Compound  Symmetry  Theory  Remark  Phonon-limited resistivity at 300 K [μΩ cm]
V3MoSi2Ge2  Pmm2  DFT (r2SCAN)  -  32
CaTiNbIr2  I-4m2  DFT (PBEsol)  -  27
Ti2TaSi2  P4/mbm  DFT (r2SCAN)  -  18
Ti3Mo3PdAl  R3  DFT (r2SCAN)  doubtful  202